Calculated properties

Within RPBE-D3//r²SCAN+rVV10, BuNH2 adsorbed on amorphous SiO2 with 4.1 Si-CH3 per nm² (coverage 0.69 per nm², intact) (remark: not checked against measurements; one small patch, and a learned potential made the glass) is found to have an adsorption energy (negative if bound) of -0.64 eV.